First-principles data

According to LDA, ordered Ga$_{0.5}$Al$_{0.5}$Sb (P-4m2) (+3% strain applied along the [110] axis) has a volume of 28.4 Å³ per atom. According to PBEsol, an isolated sheet of sodium tetrachlorobismuthate has an electron affinity of 4.71 eV. At the PBE level, NaHZnP$_{2}$O$_{7}$ (P-1) (+3% strain applied along the [100] axis) shows a longest distance from Na to its first shell of neighbours of 2.828 Å and a mean transverse strain of -0.927 %. At the TPSS level, tungsten disilicide (P6/mmm) (remark: doubtful: it includes the strain energy of another functional's geometry) shows an energy relative to the P6222 structure of 606.8 meV/atom. At the r2SCAN+D3(BJ) level, SrHgPBr (Pmm2) shows a hole mass (harmonic mean over directions) of 0.949 m_e. At the LDA level, Pb$_{2}$HfSnO$_{6}$ (P4/mmm) shows a mean electron effective mass of 0.27 electron masses. According to PBE, LiAgGeS3 (P21) (+2% biaxial strain in the (001) plane, other dimensions held) has a mean distance to the nearest neighbour of 2.325 Å, a shortest distance from Li to its first shell of neighbours of 2.467 Å and a longest distance from Li to its first shell of neighbours of 2.594 Å. At the PBEsol level, MgNi$_{2}$O$_{3}$ (P-3m1) (-3% isotropic strain within the (0001) plane) shows a net magnetic moment of 0.67 μB per atom. According to PBE, ScV (R-3m) (remark: doubtful) has a density of states at the Fermi level of 1.510 states/eV per atom and a mean Fermi velocity of 3.041 10⁵ m/s. According to SevenNet-0 (machine-learned potential), Co$_{3}$Sn$_{2}$ (R-3m) (+3% isotropic strain within the (0001) plane) has a volume of 15.9 Å³ per atom. At the LDA level, AgTlSe$_{2}$ (I-4m2) shows a density of states within about 0.2 eV of the Fermi level of 0.533 states/eV per atom and a mean Fermi velocity of 5.853 10⁵ m/s. At the MACE-MPA-0 (machine-learned potential) level, BaHfAl$_{4}$ (F-43m) shows a formation energy of -0.06 eV per atom. At the PBE+D3(BJ) level, antimony selenide (Pnma) (+1.5% strain applied along the [010] axis) shows a hole mass (harmonic mean over directions) of 0.397 m_e, an energy relative to the unstrained cell of 1.156 meV/atom and a uniaxial stress, positive in tension of 0.949 GPa. According to PET-OMat-S (machine-learned potential), Rh$_{4}$SiAs (R-3m) has a formation energy of -0.57 eV per atom. According to PET-MAD-S 1.6 (machine-learned potential), TiRu2Ag (P4/mmm) has an elastic constant C44 of 67.00 GPa, a Poisson's ratio (Hill average) of 0.353, a longitudinal speed of sound in a polycrystal of 4.902 km/s, a transverse speed of sound in a polycrystal of 2.339 km/s and an elastic Debye temperature of 317.4 K. At the RPBE level, InNbC$_{2}$ (P6$_{3}$mc) shows a volume of 16.0 Å³ per atom.